First-principles data

Compound & Space group & Case & Theory & Result \\
\hline
O$_{2}$Pb$_{3}$Se & Cmcm & - & the Bethe-Salpeter equation for an X-ray absorption spectrum (on r2SCAN's bands) & cross-section at the first peak of the O K edge by the Bethe-Salpeter equation 1.92 Mb \\
PaVO$_{5}$ (protactinium vanadium oxide) & C2/c & - & r2SCAN+rVV10 & shear modulus 28 GPa; Young's modulus 67 GPa \\
Ti6GaSb & Pm-3 & - & DFT (r2SCAN) & largest atomic moment 0.67 μB; magnetisation 0.00 T; size of the spin polarisation at Fermi level 0.00 %; lead of parallel spins over the best other order -7 meV per magnetic atom \\
BaFPZn & P4/nmm & - & DFT (r2SCAN) & density 5.15 g/cm³; energy above competing phases -14 meV/atom; cohesive energy 4.05 eV/atom \\
Ba8La & I4/mmm & (110) surface & DFT (r2SCAN) & surface energy 0.28 J/m2 \\
intermetallic LiMg$_{3}$Ga$_{3}$ & Cmcm & (001)-oriented surface & DFT (r2SCAN) & work function 3.53 eV \\
MnP-type PtGe & Pnma & - & DFT (r2SCAN) & product of λ and the phonons' mean square energy 62.2 meV²; logarithmic mean energy of the phonons that couple in r2SCAN 10.6 meV \\
Ti$_{3}$NbC$_{4}$ (titanium niobium carbide) & R$\bar{3}$m & - & anisotropic Eliashberg theory in r2SCAN & superconducting temperature by anisotropic Eliashberg theory in r2SCAN, with any correction for spin-orbit coupling 1.9 K \\
intermetallic In$_{2}$Pb$_{3}$Bi$_{2}$ & Pnnm & - & r2SCAN+rVV10 & density 9.87 g/cm³; energy above competing phases 116 meV/atom; cohesive energy 2.72 eV/atom; states at Fermi level 0.48 per eV per atom \\
CaNb$_{2}$O$_{21}$P$_{6}$ & C2/m & - & DFT (r2SCAN) & formation energy -2.54 eV/atom \\
AgCuAl$_{2}$Te$_{4}$ (silver copper aluminum telluride) & I$\bar{4}$ & - & r2SCAN, harmonic & lowest optical phonon at Γ (negative if imaginary) by r2SCAN 45 cm⁻¹; highest phonon at Γ without the LO shift by r2SCAN 320 cm⁻¹; lowest phonon among the waves that double the cell (negative if imaginary) by r2SCAN 35 cm⁻¹; most imaginary phonon (negative, or 0 if there is none) by r2SCAN 0 cm⁻¹; top of the phonon spectrum by r2SCAN 331 cm⁻¹; mean phonon frequency by r2SCAN 149 cm⁻¹ \\
Ti$_{2}$WO$_{6}$ (titanium tungsten oxide) & P$\bar{3}$1m & - & r2SCAN+U & formation energy -2.81 eV/atom \\
Cs$_{2}$Li$_{2}$TiO$_{4}$ (cesium lithium titanium oxide) & P$\bar{1}$ & - & DFT (r2SCAN) & bulk modulus 40 GPa \\
NaMnCl4 & C2/c & - & r2SCAN+rVV10 & density 2.60 g/cm³; energy above competing phases 10 meV/atom; cohesive energy 3.29 eV/atom \\
AsSc$_{2}$Se & R$\bar{3}$m & - & DFT (r2SCAN) & magnetic moment 0.00 μB/atom \\
silver ditungstate & P$\bar{1}$ & - & hybrid DFT (HSE06) & calculated band gap 2.86 eV \\
Ge$_{2}$O$_{6}$Sn & P4$_{2}$/mnm & carriers: electrons & PBEsol, with HSE06's band energies & electron mobility from full matrix elements, along the best axis 500 cm²/(V s); electron mobility in the basal plane, where the crystal is tetragonal, trigonal or hexagonal 350 cm²/(V s); electron mobility along c, where the crystal is tetragonal, trigonal or hexagonal 500 cm²/(V s); weighted electron mobility, the mobility times the density-of-states mass to the power 3/2 51 cm²/(V s); momentum relaxation time of electrons 59 fs; size of the Seebeck coefficient with 10¹⁸ electrons per cm³, by that model 270 μV/K \\
antimony selenoiodide & Pnma & - & hybrid DFT (HSE06) & calculated least direct gap 1.99 eV \\
NiNb2Te2O10 & P-1 & - & r2SCAN+U & formation energy -2.04 eV/atom \\
ordered Mg$_{0.75}$Zn$_{0.25}$Se & P$\bar{4}$3m & - & DFT (r2SCAN) & lattice thermal conductivity along a at 300 K by the Boltzmann equation in r2SCAN 16.24 W/(m K); lattice thermal conductivity along b at 300 K by the Boltzmann equation in r2SCAN 16.24 W/(m K); lattice thermal conductivity along c at 300 K by the Boltzmann equation in r2SCAN 16.24 W/(m K); free path beyond which half of the heat is carried at 300 K by the Boltzmann equation in r2SCAN 132.3 nm; mean lattice thermal conductivity with one isotope of each element at 300 K by the Boltzmann equation in r2SCAN 17.41 W/(m K); share of the heat-carrying phonons' scattering that is by four-phonon collisions at 300 K by the Boltzmann equation in r2SCAN 14.6 % \\
germanium ditelluride & I$\bar{4}$2d & - & r2SCAN's bands fitted to HSE06's (with spin-orbit coupling) & band gap of the bands used, in HSE06 with spin-orbit coupling 0.61 eV \\
AsKO$_{6}$Te & P312 & - & hybrid DFT (HSE06) & static dielectric constant 6.9 \\
Lu$_{2}$S$_{2}$Te & Immm & - & AMSET without the carriers' screening of phonons (r2SCAN's bands fitted to HSE06's, with spin-orbit coupling) & mobility of holes at 600 K by AMSET 18 cm²/(V s); peak power factor with holes at 600 K by AMSET 5.5 μW/(cm K²); Seebeck coefficient with 10¹⁹ holes per cm³ at 600 K by AMSET 308 μV/K; peak figure of merit with holes at 600 K for an assumed lattice 0.23; mobility of holes at 600 K by AMSET along the second-best axis 10 cm²/(V s); rate at which polar phonons scatter holes in the pure crystal at 600 K 217.9 per ps \\
NaLu$_{2}$F$_{7}$ (sodium lutetium fluoride) & Cmm2 & (010)-oriented surface & DFT (r2SCAN) & surface energy 0.40 J/m2 \\